Calculated properties

Cu3GeO4 in No. 8
functional: r²SCAN
stiffness coefficient c11: 98.4 GPa
stiffness coefficient c12: 67.7 GPa
stiffness coefficient c13: 82.6 GPa
stiffness coefficient c22: 275 GPa
stiffness coefficient c23: 112 GPa
stiffness coefficient c33: 150 GPa

YNi3Si in No. 99
functional: r²SCAN
ρλ along the worst axis: 11.7 ×10⁻¹⁶ Ω m²